First-principles data

formula, symmetry, system, theory, density of states within about 0.4 eV of the Fermi level [states/eV per atom], spin polarisation near the Fermi level [%], largest spin moment on one atom [μB]
intermetallic IrRh₂Pt, P4/mmm, "Mn at the Rh position (Mn(Rh)), site fraction 1/16", DFT (r2SCAN), 1.118, 0.14, 3.827